Simulation summary

1. Ca2NiAlO5 [Ima2]: r²SCAN mass density 3.96 g/cm³, energy relative to the most stable decomposition products 17 meV per atom, crystal binding energy relative to isolated atoms 5.63 eV per atom, density of states at the Fermi level 0.08 per eV per atom
2. BeCd3Se4 [I-42m, No. 121]: r2SCAN+rVV10 mass density 5.50 g/cm³, energy relative to the most stable decomposition products 20 meV per atom, crystal binding energy relative to isolated atoms 3.10 eV per atom
3. GaNb2C MAX phase [P6_3/mmc, No. 194]: r²SCAN mass density 7.68 g/cm³, energy relative to the most stable decomposition products -16 meV per atom, crystal binding energy relative to isolated atoms 6.42 eV per atom, density of states at the Fermi level 0.43 per eV per atom; vs lab value: density 7.73 g/cm³
4. Bi4In4Ba3 [C2/m, No. 12]: r2SCAN+rVV10 mass density 6.72 g/cm³, energy relative to the most stable decomposition products 48 meV per atom, crystal binding energy relative to isolated atoms 3.14 eV per atom, density of states at the Fermi level 0.03 per eV per atom
5. Cu18MnSr17P18 [P3m1, No. 156]: r²SCAN mass density 4.86 g/cm³, energy relative to the most stable decomposition products 24 meV per atom, crystal binding energy relative to isolated atoms 3.96 eV per atom, density of states at the Fermi level 0.06 per eV per atom
6. Mn4RuSi3 [P-31m]: r²SCAN mass density 6.34 g/cm³, energy relative to the most stable decomposition products 24 meV per atom, crystal binding energy relative to isolated atoms 4.57 eV per atom, density of states at the Fermi level 0.34 per eV per atom
7. MoTe7S16 [R-3m, No. 166]: HSE06+D3 mass density 4.55 g/cm³, energy relative to the most stable decomposition products 176 meV per atom
8. Al8Ag8TeS15 [C2, No. 5]: r²SCAN mass density 4.04 g/cm³, energy relative to the most stable decomposition products 16 meV per atom, crystal binding energy relative to isolated atoms 3.94 eV per atom
9. Ti3Sn2O10 [Cmm2]: r²SCAN mass density 5.40 g/cm³, energy relative to the most stable decomposition products 36 meV per atom, crystal binding energy relative to isolated atoms 5.95 eV per atom
10. UCs2F7 [P2_1/c, No. 14]: r2SCAN+rVV10 mass density 5.23 g/cm³, energy relative to the most stable decomposition products 82 meV per atom, crystal binding energy relative to isolated atoms 4.93 eV per atom
11. Mg2Ge3O8 [C2/m]: r2SCAN+rVV10 mass density 4.91 g/cm³, energy relative to the most stable decomposition products 39 meV per atom, crystal binding energy relative to isolated atoms 5.22 eV per atom
12. PtRuV2 [Cmmm, No. 65]: r²SCAN mass density 11.98 g/cm³, energy relative to the most stable decomposition products 41 meV per atom, crystal binding energy relative to isolated atoms 5.79 eV per atom, density of states at the Fermi level 0.57 per eV per atom
13. Ta2Ca4O9 [P-3c1, No. 165]: r²SCAN mass density 5.48 g/cm³, energy relative to the most stable decomposition products 16 meV per atom, crystal binding energy relative to isolated atoms 6.65 eV per atom
14. Y4N3 [R-3m, No. 166]: r2SCAN+rVV10 mass density 5.48 g/cm³, energy relative to the most stable decomposition products 20 meV per atom, crystal binding energy relative to isolated atoms 6.26 eV per atom, density of states at the Fermi level 0.22 per eV per atom
15. CrSi15N32 [R-3]: r²SCAN mass density 4.32 g/cm³, energy relative to the most stable decomposition products 400 meV per atom, crystal binding energy relative to isolated atoms 5.30 eV per atom
16. Sn2O3 [R-3, No. 148]: r2SCAN+rVV10 mass density 5.64 g/cm³, energy relative to the most stable decomposition products 85 meV per atom, crystal binding energy relative to isolated atoms 4.77 eV per atom
17. Ru2DySi2 [I4/mmm, No. 139]: r²SCAN mass density 8.49 g/cm³, energy relative to the most stable decomposition products -171 meV per atom, density of states at the Fermi level 0.42 per eV per atom
18. Zn2MgTe3 [Cc, No. 9]: r2SCAN+rVV10 mass density 4.99 g/cm³, energy relative to the most stable decomposition products 14 meV per atom, crystal binding energy relative to isolated atoms 2.78 eV per atom
19. ordered ZnSe0.25S0.75 [I-42m, No. 121]: r2SCAN+rVV10 mass density 4.51 g/cm³, energy relative to the most stable decomposition products 6 meV per atom, crystal binding energy relative to isolated atoms 3.25 eV per atom
20. Al7Cu4GeO16 [P2/m, No. 10]: r2SCAN+U mass density 4.81 g/cm³, energy relative to the most stable decomposition products 58 meV per atom, density of states at the Fermi level 0.33 per eV per atom
21. Zn16Cd16Se31S [Imm2, No. 44]: HSEsol mass density 5.55 g/cm³, energy relative to the most stable decomposition products 15 meV per atom
22. pyrite-type OsSe2: r²SCAN mass density 10.84 g/cm³, energy relative to the most stable decomposition products -108 meV per atom, crystal binding energy relative to isolated atoms 4.66 eV per atom, density of states at the Fermi level 0.02 per eV per atom; vs lab value: cohesive energy 4.42 eV per atom (heats of formation)
23. PdBe8Cd15O24 [P1, No. 1]: r²SCAN mass density 6.50 g/cm³, energy relative to the most stable decomposition products 104 meV per atom, crystal binding energy relative to isolated atoms 4.17 eV per atom
24. Sr2Zn2As3 [C2/m]: r2SCAN+rVV10 mass density 5.33 g/cm³, energy relative to the most stable decomposition products -2 meV per atom, crystal binding energy relative to isolated atoms 3.31 eV per atom
25. ScCd2 [Cmcm]: r²SCAN mass density 6.95 g/cm³, energy relative to the most stable decomposition products 67 meV per atom, crystal binding energy relative to isolated atoms 2.27 eV per atom, density of states at the Fermi level 0.40 per eV per atom
26. MgNaAs [P4/nmm, No. 129]: r²SCAN mass density 2.96 g/cm³, energy relative to the most stable decomposition products -96 meV per atom, crystal binding energy relative to isolated atoms 2.68 eV per atom
27. Ga2PtGd [Cmcm, No. 63]: r²SCAN mass density 10.97 g/cm³, energy relative to the most stable decomposition products -20 meV per atom, crystal binding energy relative to isolated atoms 4.82 eV per atom, density of states at the Fermi level 0.35 per eV per atom
28. antifluorite Mg2Sn [Fm-3m]: r²SCAN mass density 3.60 g/cm³, energy relative to the most stable decomposition products -65 meV per atom, crystal binding energy relative to isolated atoms 2.49 eV per atom; vs lab value: density 3.591 g/cm³
29. Nd2Si2O7 [P2_1/c, No. 14]: r²SCAN mass density 5.55 g/cm³, energy relative to the most stable decomposition products -36 meV per atom; vs lab value: density 5.04 g/cm³ (type G (pseudo-orthorhombic, P21/n), powder, X-ray density)
30. TaAs [Fm-3m, No. 225], NM calculation: r²SCAN mass density 11.83 g/cm³, crystal binding energy relative to isolated atoms 5.41 eV per atom, density of states at the Fermi level 0.761 per eV per atom
31. MnMgB2O5 [P-1, No. 2]: r²SCAN mass density 3.37 g/cm³, energy relative to the most stable decomposition products 0 meV per atom, crystal binding energy relative to isolated atoms 6.09 eV per atom
32. Mo16CoMg7O32 [I-42m, No. 121]: r2SCAN+U mass density 5.58 g/cm³, energy relative to the most stable decomposition products 1 meV per atom